First-principles data

Compound & Space group & Theory & Result \\
\hline
HfCu$_{4}$Al$_{8}$ intermetallic & I4/mmm, #139 & r2SCAN & bandwidth of hyperbolic dispersion 0.00 eV; average interband ε₂ between 800 and 2500 nm 64 \\
Ca$_{3}$Cu$_{2}$Sn$_{3}$ intermetallic & C2/m, #12 & r2SCAN & volume-normalized absorption cross section of a small nanosphere in water (400–700 nm) 22 μm²/μm³; volume-normalized absorption cross section of a small nanosphere in water (700–1350 nm) 5.5 μm²/μm³ \\
NaMg2IO6 & Pnnm & r²SCAN with spin–orbit coupling & VB spin splitting 0.00 meV; linear spin-splitting coefficient for holes 0.00 eV Å; SOC-induced conduction-band spin splitting 0.00 meV; spin-splitting coefficient α for conduction electrons 0.00 eV Å \\
Ni2Pd3Pt3 & Immm & r2SCAN & formation energy from the elements -0.07 eV/atom \\